First-principles data

TiNb4C4 in I4/m, tetragonal, uniaxial [110] strain of -2%; HSE06; average DOS within approximately ±0.2 eV of the Fermi level: 0.312 states/eV per atom
Fe6PtNi2 in P-3m1, trigonal; HISS (remark: doubtful: it relaxed to a cell whose proportions differ from the given one's by over 8%); average DOS within approximately ±0.2 eV of the Fermi level: 0.350 states/eV per atom; near-EF spin polarization: -41.98 %; highest spin moment of any atom: 3.385 Bohr magnetons
PtNi8 in I4/mmm; GAM; average DOS within approximately ±0.2 eV of the Fermi level: 1.730 states/eV per atom; near-EF spin polarization: -82.71 %; highest spin moment of any atom: 0.725 Bohr magnetons
Fe5Co2 in C2/m; r2SCAN; average DOS within approximately ±0.2 eV of the Fermi level: 0.352 states/eV per atom; near-EF spin polarization: -27.22 %; highest spin moment of any atom: 2.796 Bohr magnetons
Mg7Pb in P-6m2, hexagonal; PBEsol; average DOS within approximately ±0.2 eV of the Fermi level: 0.429 states/eV per atom
Ti2AlC MAX phase in P63/mmc, hexagonal, biaxial ε∥ = +3%, (10-10) plane; AM05; average DOS within approximately ±0.2 eV of the Fermi level: 0.363 states/eV per atom
Mg4Pt2PdIn in R-3m, rhombohedral, at the lattice parameters of Mg4Pt2PdAg; r2SCAN+rVV10+SOC; average DOS within approximately ±0.2 eV of the Fermi level: 0.263 states/eV per atom
ScSi2 in P6/mmm, hexagonal; r2SCAN; average DOS within approximately ±0.2 eV of the Fermi level: 0.582 states/eV per atom; ⟨vF⟩: 6.416 10⁵ m/s; structural energy difference relative to the Cmcm form: 129.7 meV per atom
Sr2Ca3Ni2 in C2/m, monoclinic, at the lattice parameters of Sr2Ca3Pt2; LDA; average DOS within approximately ±0.2 eV of the Fermi level: 0.449 states/eV per atom
FeNi5Pd in Imm2, orthorhombic; MS-PBEl; average DOS within approximately ±0.2 eV of the Fermi level: 0.963 states/eV per atom; near-EF spin polarization: -67.23 %; highest spin moment of any atom: 3.002 Bohr magnetons
NiFe3O6 in Cmmm, orthorhombic; PBEsol+SOC (remark: not the ground state); average DOS within approximately ±0.2 eV of the Fermi level: 1.037 states/eV per atom; highest spin moment of any atom: 2.363 Bohr magnetons; largest absolute orbital contribution to an atom's magnetic moment: 0.184 Bohr magnetons
Zr3Co2Cu in Cmmm; r2SCAN; average DOS within approximately ±0.2 eV of the Fermi level: 0.902 states/eV per atom
AuAg2Te2 in C2/m, monoclinic; PBEsol; average DOS within approximately ±0.2 eV of the Fermi level: 0.291 states/eV per atom
RbTiBr3 in P63/mmc, -1.6% biaxial strain in the (11-20) plane; r2SCAN; average DOS within approximately ±0.2 eV of the Fermi level: 0.453 states/eV per atom
Ag2O in R-3m, rhombohedral; TASK; average DOS within approximately ±0.2 eV of the Fermi level: 0.645 states/eV per atom
Os4FeGa5 in P4/mmm, tetragonal; PBEsol; average DOS within approximately ±0.2 eV of the Fermi level: 0.839 states/eV per atom; near-EF spin polarization: -15.90 %; highest spin moment of any atom: 1.034 Bohr magnetons